{"compound": "amorphous 2:3:1 indium-gallium-zinc oxide", "system": "O atom (bonded to 2 In, 1 Ga and 1 Zn; 3.47 Å from the defect) at interstitial H (charge +1; as a hydroxyl; nearest metals Ga at 2.3 Å, In at 2.6 Å, In at 2.7 Å, In at 2.9 Å and In at 2.9 Å)", "method": "HSE06 on r2SCAN geometries", "remark": "such values missed their lab check; a learned potential made the glass", "¹⁷O quadrupole coupling constant (C_Q) [MHz]": -2.61}
{"compound": "InGaZnO₄ (amorphous)", "system": "O atom (bonded to 2 In and 1 Ga; 3.43 Å from the defect) at interstitial H (charge +1; as a hydroxyl; nearest metals Ga at 2.5 Å, Ga at 2.5 Å, In at 2.8 Å, In at 2.8 Å and Ga at 3.2 Å)", "method": "r2SCAN", "remark": "such values missed their lab check; a learned potential made the glass; includes a lasting rearrangement of the glass", "¹⁷O quadrupole coupling constant (C_Q) [MHz]": 5.08, "η (EFG)": 0.55}
{"compound": "amorphous indium gallium oxide with an atomic In:Ga ratio of 1:1", "system": "O atom (bonded to 2 In and 1 Ga; to 1 In and 2 Ga without the defect; 3.86 Å from the defect) at interstitial H (charge -1; as a hydroxyl; nearest metals Ga at 2.6 Å, In at 2.6 Å, In at 2.6 Å, Ga at 3.1 Å and In at 3.2 Å)", "method": "r2SCAN", "remark": "such values missed their lab check; a learned potential made the glass; it may ionize in a larger cell; metals trap two of the electrons, and in HSE06 such forms are almost never as stable as charge +1; includes a lasting rearrangement of the glass", "¹⁷O quadrupole coupling constant (C_Q) [MHz]": 5.66, "η (EFG)": 0.26}
{"compound": "amorphous In-Zn oxide (In:Zn = 2:1)", "system": "O atom (bonded to 3 In and 1 Zn; to 2 In and 1 Zn without the defect; 2.82 Å from the defect) at interstitial H (charge +1; as a hydroxyl; nearest metals In at 2.5 Å, In at 2.6 Å, Zn at 2.7 Å, In at 2.8 Å and Zn at 2.9 Å)", "method": "LAK on r2SCAN geometries", "remark": "such values missed their lab check; a learned potential made the glass", "¹⁷O quadrupole coupling constant (C_Q) [MHz]": 1.55}
{"compound": "amorphous 5:1:6 indium-gallium-zinc oxide", "system": "O atom (neighbours In at 2.03 Å (which has 5 O), In at 2.08 Å (3 O), In at 2.09 Å (5 O); 2.55 Å from the defect) at an O vacancy (charge 0; the missing O was bonded to 3 In; nearest metals In at 1.5 Å, In at 2.2 Å, In at 2.6 Å, In at 3.5 Å and Zn at 3.5 Å)", "method": "r2SCAN", "remark": "such values missed their lab check; a learned potential made the glass; includes a lasting rearrangement of the glass", "¹⁷O quadrupole coupling constant (C_Q) [MHz]": 6.10, "η (EFG)": 0.40}
{"compound": "amorphous indium gallium oxide with an atomic In:Ga ratio of 2:1", "system": "O atom (bonded to 3 In at 2.07 to 2.12 Å), defect-free, quenched sample 7", "method": "r2SCAN with semicore states", "remark": "such values missed their lab check; a learned potential made the glass; the sign means little, as η is near 1", "¹⁷O quadrupole coupling constant (C_Q) [MHz]": 3.78}
{"compound": "amorphous 1:4:1 indium-gallium-zinc oxide", "system": "O atom (bonded to 2 Ga and 1 Zn; 2.62 Å from the defect) at an O vacancy holding two H (charge +2; as one H on metal and a hydroxyl; the missing O was bonded to 3 Ga; nearest metals Ga at 1.5 Å, Zn at 2.9 Å, Ga at 3.0 Å, Ga at 3.0 Å and Ga at 3.0 Å)", "method": "LAK on r2SCAN geometries", "remark": "such values missed their lab check; a learned potential made the glass; includes a lasting rearrangement of the glass", "¹⁷O quadrupole coupling constant (C_Q) [MHz]": 4.64}
{"compound": "amorphous indium gallium oxide with an atomic In:Ga ratio of 1:2", "system": "O atom (bonded to 3 In at 2.08 to 2.15 Å), defect-free, quenched sample 3", "method": "LAK on r2SCAN geometries", "remark": "such values missed their lab check; a learned potential made the glass", "¹⁷O quadrupole coupling constant (C_Q) [MHz]": 4.65}
{"compound": "amorphous indium zinc oxide with an atomic In:Zn ratio of 5:1", "system": "O atom (bonded to 1 In and 3 Zn; 2.51 Å from the defect) at an O vacancy holding two H (charge 0; as two H on metals; the missing O was bonded to 2 In and 1 Zn; nearest metals Zn at 2.0 Å, In at 2.2 Å, In at 2.5 Å, Zn at 2.7 Å and In at 3.5 Å)", "method": "HSE06 on r2SCAN geometries", "remark": "such values missed their lab check; a learned potential made the glass; includes a lasting rearrangement of the glass", "¹⁷O quadrupole coupling constant (C_Q) [MHz]": 1.18}
{"compound": "amorphous Ga-Zn oxide (Ga:Zn = 1:5)", "system": "O atom (bonded to 2 Ga and 1 Zn; 3.49 Å from the defect) at an O vacancy (charge +2; the missing O was bonded to 2 Ga and 1 Zn; nearest metals Ga at 2.1 Å, Zn at 2.6 Å, Zn at 3.0 Å, Ga at 3.3 Å and Zn at 3.4 Å)", "method": "HSE06 on r2SCAN geometries", "remark": "such values missed their lab check; a learned potential made the glass", "¹⁷O quadrupole coupling constant (C_Q) [MHz]": 5.56}
{"compound": "amorphous 1:2:1 indium-gallium-zinc oxide", "system": "O atom (bonded to 3 Ga and 1 Zn at 1.87 to 2.28 Å), defect-free, quenched sample 7", "method": "LAK on r2SCAN geometries", "remark": "such values missed their lab check; a learned potential made the glass", "¹⁷O quadrupole coupling constant (C_Q) [MHz]": 3.05}
{"compound": "amorphous Ga-Zn oxide (Ga:Zn = 1:2)", "system": "O atom (bonded to 4 Zn at 1.93 to 1.99 Å), defect-free, quenched sample 3", "method": "r2SCAN with semicore states", "remark": "such values missed their lab check; a learned potential made the glass", "¹⁷O quadrupole coupling constant (C_Q) [MHz]": -2.21}
{"compound": "amorphous gallium zinc oxide with an atomic Ga:Zn ratio of 5:1", "system": "O atom (bonded to 3 Ga; 2.78 Å from the defect) at an O vacancy holding one H (charge +1; as H on metal; the missing O was bonded to 2 Ga and 1 Zn; nearest metals Ga at 2.0 Å, Ga at 2.0 Å, Zn at 2.6 Å, Ga at 3.1 Å and Ga at 3.3 Å)", "method": "LAK on r2SCAN geometries", "remark": "such values missed their lab check; a learned potential made the glass", "¹⁷O quadrupole coupling constant (C_Q) [MHz]": 4.61}
{"compound": "amorphous indium gallium oxide with an atomic In:Ga ratio of 3:1", "system": "O atom (bonded to 3 In and 1 Ga at 1.94 to 2.29 Å), defect-free, quenched sample 6", "method": "LAK on r2SCAN geometries", "remark": "such values missed their lab check; a learned potential made the glass", "¹⁷O quadrupole coupling constant (C_Q) [MHz]": -1.50}
{"compound": "amorphous indium zinc oxide with an atomic In:Zn ratio of 1:2", "system": "O atom (bonded to 2 In and 2 Zn at 2.04 to 2.28 Å), defect-free, quenched sample 5", "method": "r2SCAN with semicore states", "remark": "such values missed their lab check; a learned potential made the glass", "¹⁷O quadrupole coupling constant (C_Q) [MHz]": -2.78}
{"compound": "amorphous In-Ga oxide (In:Ga = 1:5)", "system": "O atom (bonded to 3 Ga; 3.16 Å from the defect) at an O vacancy (charge 0; the missing O was bonded to 3 Ga; nearest metals Ga at 1.4 Å, Ga at 1.8 Å, Ga at 2.2 Å, Ga at 3.4 Å and Ga at 3.4 Å)", "method": "r2SCAN", "remark": "such values missed their lab check; a learned potential made the glass", "¹⁷O quadrupole coupling constant (C_Q) [MHz]": 4.03, "η (EFG)": 0.77}